formula	system	method	remark	ΔE‡ (forward) [eV]	energy of the transition state relative to the final state [eV]	ΔE_rxn [eV]
V_O near an interface of the Al-doped HfO2/SiO2/Si(001) stack	0.2 Å into the amorphous HfO2 from interface 3, the second interface of SiO2 with HfO2, total charge 0, reaction: the O vacancy + H2 → 2 H on its cations	RPBE	one path at one site in one model; may include a change elsewhere in the stack; not checked against measurements	0.39	0.25	0.14